Calculated properties

Task: estimate the a mean-field microkinetic model on optB88-vdW//rev-vdW-DF2 (worse than guessing on published processes) result for thermal ALD of Ir on Ir(111) using Ir(acac)3 and H2O2 (doses: 10 Pa for 2 s then 100 Pa for 10 s, with 5 s purges, acac: acetylacetonate) (remark: this model missed its lab check; the model has no sink for the precursor's carbon, so any that stays limits growth; self-limited growth, with solid C favoured).
Answer: net growth per cycle (GPC) of Ir at 200 °C 0.40 atoms/nm²